Simulation summary

Calculations on orthorhombic Fe₂GaN₃ (space group Imm2, no. 44) ((100) in-plane biaxial strain of +2.4%, no out-of-plane cell relaxation) with PBE yield an electronic DOS in a window of about ±0.2 eV centered on the Fermi energy of 0.630 states/eV per atom, a strain energy per atom of 16.33 meV per atom and an average in-plane normal stress (+ tensile, − compressive) of 10.08 GPa.
Calculations on rhombohedral HfNbCN (space group R3m, no. 160) ((0001)-plane biaxial strain: +3%) with PBEsol yield an electronic DOS in a window of about ±0.2 eV centered on the Fermi energy of 0.351 states/eV per atom, an average Fermi velocity of 6.544 10⁵ m/s, a strain energy per atom of 32.86 meV per atom and an average in-plane normal stress (+ tensile, − compressive) of 15.18 GPa.